First-principles data

Crystal & System & Theory & Remark & Result \\
\hline
isolated neutral Ir–Bi atom pair & lowest electronic state found, unrestricted calculation & scalar-relativistic CCSD(T) & unlike r2SCAN's & 2M_S at R = 0.9 Å 0.00; 2M_S at R = 2.4 Å 0.00 \\
isolated neutral K–Lu atom pair & lowest electronic state found, unrestricted calculation & scalar-relativistic r2SCAN & - & 2M_S at R = 0.7 Å 0.00; 2M_S at R = 0.8 Å 0.00; 2M_S at R = 0.9 Å 0.00; 2M_S at R = 1 Å 2; 2M_S at R = 1.5 Å 2; 2M_S at R = 1.6 Å 2 \\
an isolated pair of neutral As and Lu atoms & lowest electronic state found, spin-unrestricted & scalar-relativistic CCSD(T) & unlike r2SCAN's & 2M_S at R = 1.2 Å 0.00 \\
isolated neutral Sn–Hg atom pair & lowest electronic state found, unrestricted calculation & scalar-relativistic Hartree-Fock & unlike r2SCAN's & 2M_S at R = 0.4 Å 0.00; 2M_S at R = 0.6 Å 4 \\
an isolated pair of neutral Mg and Lu atoms & lowest electronic state found, spin-unrestricted & scalar-relativistic r2SCAN & - & 2M_S at R = 1.2 Å 3; 2M_S at R = 1.3 Å 3; 2M_S at R = 1.4 Å 3; 2M_S at R = 1.5 Å 3; 2M_S at R = 1.6 Å 3; 2M_S at R = 1.8 Å 3 \\
isolated neutral Cr–La atom pair & lowest electronic state found, unrestricted calculation & scalar-relativistic r2SCAN & - & 2M_S at R = 1.4 Å 1; 2M_S at R = 1.5 Å 1; 2M_S at R = 1.6 Å 1; 2M_S at R = 1.8 Å 3 \\
an isolated pair of neutral Cd and Cs atoms & lowest electronic state found, spin-unrestricted & scalar-relativistic LDA & unlike r2SCAN's & 2M_S at R = 0.5 Å 1; 2M_S at R = 0.7 Å 1 \\
isolated neutral Cu–Ge atom pair & lowest electronic state found, unrestricted calculation & scalar-relativistic Hartree-Fock & unlike r2SCAN's & 2M_S at R = 1.5 Å 3; 2M_S at R = 1.6 Å 3; 2M_S at R = 1.8 Å 3; 2M_S at R = 2 Å 3 \\